Computed values

With ωB97M-V//ωB97X-D3(BJ), we obtain for gaseous Ir(N(CH3)2)F5 (remark: spin-contaminated; strong spin-orbit coupling is left out) an energy of the quartet relative to the doublet of 25.1 kJ/mol.